r2SCAN+rVV10 run on H-free amorphous silicon oxycarbide with 9 at.% C (Si42C10O64 model), reaction Si-O + CH3OH → Si-OCH3 + H-O of one molecule with one Si-O bond, pre-reaction complex at a representative 1.63 Å Si–O bond, attacked Si coordinated by 4 O, leaving O by 2 Si at 134° to that bond (remark: the glass is a bond-switching model) finished: net atomic charge on the attacked Si (Bader) = 3.26 e, net Bader charge on the departing O = -1.63 e, Bader effective charge of the O atom originating from the molecule = -1.18 e, net atomic charge of the transferred H from Bader analysis = 0.63 e
r2SCAN+rVV10 run on Si2N2O glass, reaction Si-O + H2S → Si-SH + H-O of one molecule with one Si-O bond, TS, one typical site with d(Si–O) = 1.64 Å and ∠Si–O–Si = 114° before reaction, attacked Si bound to 1 O + 3 N, leaving O to 2 Si (remark: a learned potential made the glass; the highest of 2 saddles; the attacked bond doesn't fully break) finished: net atomic charge on the attacked Si (Bader) = 3.03 e, net Bader charge on the departing O = -1.54 e, Bader effective charge of the S atom originating from the molecule = -0.48 e, net atomic charge of the transferred H from Bader analysis = 0.58 e
r2SCAN+rVV10 run on SiO2 (amorphous, Si:OH = 6:1, model formula Si36O75H6), reaction Si-O + H2S → Si-SH + H-O of one molecule with one Si-O bond, in the product state after cleavage of one typical Si–O bond (length 1.61 Å, Si–O–Si angle 156°, Si center bound to 4 O, departing O to 2 Si) (remark: the glass is a bond-switching model) finished: net atomic charge on the attacked Si (Bader) = 3.12 e, net Bader charge on the departing O = -1.45 e, Bader effective charge of the S atom originating from the molecule = -0.68 e, net atomic charge of the transferred H from Bader analysis = 0.65 e
r2SCAN+rVV10 run on Si4O5N2 glass, reaction Si-N + H2 → Si-H + H-N of one molecule with one Si-N bond, at one 1.73 Å bond picked as typical, with the attacked Si bonded to 2 O and 2 N, and the leaving N to 3 Si at angles of 131° and 131° to the bond, before the molecule comes (remark: a learned potential made the glass) finished: net atomic charge on the attacked Si (Bader) = 3.19 e, net Bader charge on the departing N = -2.29 e
r2SCAN+rVV10 run on organosilicate glass (SiCOH) with one methyl group to three Si (modelled as Si30C10O55H30), reaction Si-CH3 + H2S → Si-SH + CH4 of one molecule with one Si-CH3 bond, at one 1.83 Å bond picked as typical, with the attacked Si bonded to 3 O and 1 C, and the leaving C to 3 H and 1 Si at angles of 110°, 111° and 112° to the bond, with the molecule beside it, before it reacts (remark: the glass is a bond-switching model) finished: net atomic charge on the attacked Si (Bader) = 3.14 e, net Bader charge on the departing C = -0.81 e, Bader effective charge of the S atom originating from the molecule = 0.06 e, net atomic charge of the transferred H from Bader analysis = -0.01 e
r2SCAN+rVV10 run on Si-rich hydrogenated amorphous silicon nitride (a-SiN:H, 13 at.% H, Si52N56H16 supercell), reaction Si-Si + H2 → Si-H + H-Si of one molecule with one Si-Si bond, at one 2.37 Å bond picked as typical, with the attacked Si bonded to 2 N and 2 Si, and the leaving Si to 1 H, 2 N and 1 Si at angles of 100°, 114° and 119° to the bond, with the molecule beside it, before it reacts (remark: the glass is a bond-switching model) finished: net atomic charge on the attacked Si (Bader) = 1.56 e, net Bader charge on the departing Si = 2.04 e, partial charge (Bader) on the attacking H of the molecule = 0.02 e, net atomic charge of the transferred H from Bader analysis = -0.04 e